Simulation summary

- three-Ga-backed N dangling-bond trap near Si3N4 on polar-face Al0.25Ga0.75N, in the Al0.25Ga0.75N, 1.0 Å away from interface 2 with Si3N4, nitrogen face (000-1): DFT-HSE06 (remark: one site in one model; this method failed its lab check on Si and SiC) defect transition level (0/-1) above EV of Al0.25Ga0.75N 1.59 eV
- V_N defect in the interface region of Al2O3 on Al0.25Ga0.75N(0001), z = 4.0 Å into the Al0.25Ga0.75N from interface 1, Al0.25Ga0.75N Ga face (0001) against Al2O3, coordinated by 2 Al and 2 Ga: DFT-r2SCAN (remark: one site in one model; the same calculation in HSE06 missed its lab check) defect transition level (+3/+1) above EV of Al0.25Ga0.75N 0.04 eV, defect transition level (+1/0) above EV of Al0.25Ga0.75N 2.65 eV